Q: What does r²SCAN+rVV10 give for Pca21-phase ZrO2 containing Ge on 12.5% of the cation sites, the dopants grouped on adjacent sites (at zero stress, Zr28Ge4O64 supercell without domain walls, tensor axes: 1 long axis, 3 along P (P = 0 in fluorite)) (remark: not checked against measurements)?
A: The elastic constant C11 is 310 GPa, the elastic constant C22 is 380 GPa, the elastic constant C33 is 377 GPa, the elastic constant C23 is 135 GPa, the elastic constant C13 is 95 GPa and the elastic constant C12 is 132 GPa.

Task: estimate the DFT-LDA result for Hf0.5Zr0.5O2 in the polar orthorhombic Pca2_1 structure with Al replacing 3.12% and Ga replacing 3.12% of the cations, charge-balanced by vacancies on 1.56% of the O sites (stress-free, one Hf15Zr15AlGaO63 SQS, monodomain, 1 = long axis, 3 = polarization direction with fluorite as the nonpolar reference) (remark: not checked against measurements).
Answer: elastic constant C11 358 GPa, elastic constant C22 396 GPa, elastic constant C33 395 GPa, elastic constant C23 138 GPa, elastic constant C13 115 GPa and elastic constant C12 150 GPa

Q: What does r2SCAN meta-GGA give for Sc,W-codoped polar orthorhombic HfO2 (Pca2₁) with 6.25% Sc and 3.12% W on the cation sites (stress-free, one Hf29Sc2WO64 SQS, monodomain, 1 = long axis, 3 = polarization direction with fluorite as the nonpolar reference) (remark: not checked against measurements)?
A: The elastic constant C11 is 359 GPa, the elastic constant C22 is 404 GPa, the elastic constant C33 is 400 GPa, the elastic constant C23 is 128 GPa, the elastic constant C13 is 100 GPa and the elastic constant C12 is 135 GPa.

Q: What does r2SCAN meta-GGA give for Ga,Nb-codoped polar orthorhombic ZrO2 (Pca2₁) with 6.25% Ga and 6.25% Nb on the cation sites (stress-free, one Zr28Ga2Nb2O64 SQS, monodomain, 1 = long axis, 3 = polarization direction with fluorite as the nonpolar reference) (remark: not checked against measurements)?
A: The elastic constant C11 is 287 GPa, the elastic constant C22 is 366 GPa, the elastic constant C33 is 377 GPa, the elastic constant C23 is 123 GPa, the elastic constant C13 is 81 GPa and the elastic constant C12 is 105 GPa.

Q: What does r²SCAN+rVV10 give for cation–anion codoped Pca2₁ HfO2 (La on 3.12% of cation sites, F on 1.56% of anion sites) (stress-free, one Hf31LaO63F SQS, monodomain, 1 = long axis, 3 = polarization direction with fluorite as the nonpolar reference) (remark: not checked against measurements)?
A: The elastic constant C11 is 396 GPa, the elastic constant C22 is 406 GPa, the elastic constant C33 is 390 GPa, the elastic constant C23 is 134 GPa, the elastic constant C13 is 117 GPa and the elastic constant C12 is 156 GPa.

Q: What does DFT (PBEsol) give for w-GaN:Sc with Sc at 16.7% of cation sites ((0001)-oriented film at 0% biaxial strain, single Ga40Sc8N48 special quasirandom structure, monodomain) (remark: not checked against measurements)?
A: The elastic constant C11 is 301 GPa, the elastic constant C12 is 133 GPa, the elastic constant C13 is 110 GPa, the elastic constant C33 is 294 GPa and the elastic constant C44 is 79 GPa.

Q: What does r2SCAN meta-GGA give for Hf0.5Zr0.5O2 in the polar orthorhombic Pca2_1 structure with Al replacing 6.25% and Sc replacing 6.25% of the cations, charge-balanced by vacancies on 3.12% of the O sites (stress-free, one Hf14Zr14Al2Sc2O62 SQS, monodomain, 1 = long axis, 3 = polarization direction with fluorite as the nonpolar reference) (remark: not checked against measurements; a more distorted form of the stress-free polar phase is lower)?
A: The elastic constant C11 is 317 GPa, the elastic constant C22 is 376 GPa, the elastic constant C33 is 372 GPa, the elastic constant C23 is 124 GPa, the elastic constant C13 is 93 GPa and the elastic constant C12 is 125 GPa.

Task: estimate the r2SCAN meta-GGA result for wz-AlN:Ga,Y with 16.7% Ga and 16.7% Y as percentages of all cation sites (σ = 0, monodomain, single SQS configuration, Al32Ga8Y8N48) (remark: not checked against measurements).
Answer: elastic constant C11 306 GPa, elastic constant C12 136 GPa, elastic constant C13 113 GPa, elastic constant C33 293 GPa and elastic constant C44 91 GPa

Task: estimate the DFT-LDA result for wz-GaN:Be,Si with 8.33% Be and 8.33% Si as percentages of all cation sites (σ = 0, monodomain, single SQS configuration, Ga40Be4Si4N48) (remark: not checked against measurements).
Answer: elastic constant C11 376 GPa, elastic constant C12 137 GPa, elastic constant C13 99 GPa, elastic constant C33 409 GPa and elastic constant C44 100 GPa

Q: What does DFT (PBEsol) give for wz-AlN:Zn,Hf with 16.7% Zn and 16.7% Hf as percentages of all cation sites ((0001)-oriented film at +2% biaxial strain, single Al32Zn8Hf8N48 special quasirandom structure, monodomain) (remark: not checked against measurements)?
A: The elastic constant C11 is 283 GPa, the elastic constant C12 is 124 GPa, the elastic constant C13 is 118 GPa, the elastic constant C33 is 197 GPa and the elastic constant C44 is 97 GPa.

Q: What does r²SCAN+rVV10 give for ZrO2:Ca (Pca2₁, 3.12% cation-site substitution, 1.56% of O sites vacant for charge balance) (Zr31CaO63 SQS (one configuration), (001) film, in-plane strain +3% biaxial, single domain, long axis labelled 1, polarization axis labelled 3 with its sense taken from the fluorite parent) (remark: not checked against measurements)?
A: The elastic constant C11 is 161 GPa, the elastic constant C22 is 324 GPa, the elastic constant C33 is 320 GPa, the elastic constant C23 is 96 GPa, the elastic constant C13 is 48 GPa and the elastic constant C12 is 27 GPa.

Task: estimate the DFT-LDA result for substoichiometric polar Pca2_1 Hf0.25Zr0.75O2 with uncompensated oxygen vacancies occupying 4.69% of the O sublattice (stress-free, one Zr24Hf8O61 SQS, monodomain, 1 = long axis, 3 = polarization direction with fluorite as the nonpolar reference) (remark: not checked against measurements).
Answer: elastic constant C11 390 GPa, elastic constant C22 369 GPa, elastic constant C33 310 GPa, elastic constant C23 120 GPa, elastic constant C13 124 GPa and elastic constant C12 167 GPa

Q: What does DFT-LDA give for wurtzite Al0.75Sc0.25N:Ge with 12.5% cation-site substitution and 4.17% of cation sites vacant for charge compensation (σ = 0, monodomain, single SQS configuration, Al28Sc12Ge6N48) (remark: not checked against measurements)?
A: The elastic constant C11 is 299 GPa, the elastic constant C12 is 139 GPa, the elastic constant C13 is 113 GPa, the elastic constant C33 is 224 GPa and the elastic constant C44 is 91 GPa.

Q: What does DFT (PBEsol) give for Sc-doped wurtzite AlN with Sc on 25% of cation sites, confined to alternate (0001) planes (σ = 0, Al36Sc12N48 supercell, monodomain)?
A: The elastic constant C11 is 312 GPa, the elastic constant C12 is 136 GPa, the elastic constant C13 is 125 GPa, the elastic constant C33 is 246 GPa and the elastic constant C44 is 90 GPa.

Q: What does DFT-LDA give for wurtzite GaN with Er on 50% of the cation sites (stress-free, one quasi-random Ga24Er24N48 cell, single domain) (remark: not checked against measurements)?
A: The elastic constant C11 is 187 GPa, the elastic constant C12 is 124 GPa, the elastic constant C13 is 123 GPa, the elastic constant C33 is 167 GPa and the elastic constant C44 is 66 GPa.

Q: What does r²SCAN+rVV10 give for Al,Nb-codoped polar orthorhombic HfO2 (Pca2₁) with 3.12% Al and 3.12% Nb on the cation sites (stress-free, one Hf30AlNbO64 SQS, monodomain, 1 = long axis, 3 = polarization direction with fluorite as the nonpolar reference) (remark: not checked against measurements)?
A: The elastic constant C11 is 381 GPa, the elastic constant C22 is 409 GPa, the elastic constant C33 is 406 GPa, the elastic constant C23 is 132 GPa, the elastic constant C13 is 109 GPa and the elastic constant C12 is 143 GPa.